polar orthorhombic (Pca21) Hf0.5Zr0.5O2 with Ta on 3.12% of the cation sites and N on 1.56% of the anion sites, stress-free, one quasi-random Zr16Hf15TaO63N cell, uniform polarization reversal with oxygen crossing the cation planes, through Pbcm / r2SCAN (remark: not checked against measurements) / polarization switching barrier 158.8 meV per formula unit / energy difference between the reversed and initial states at fixed dopant positions 4.7 meV per formula unit / c-axis spontaneous polarization, half the polarization change on switching 68.5 μC/cm2
amorphous InGaZnO4, Zn atom (bonded to 4 O; to 5 O without the defect; 2.54 Å from the defect) at an O vacancy (charge 0; the missing O was bonded to 1 In and 3 Zn; nearest metals Zn at 1.6 Å, Zn at 1.8 Å, In at 1.9 Å, Zn at 2.5 Å and Ga at 3.3 Å) / r2SCAN (remark: such values missed their lab check; a learned potential made the glass) / QCC C_Q for Zn-67 -24.0 MHz / asymmetry ηQ of the quadrupole coupling tensor 0.76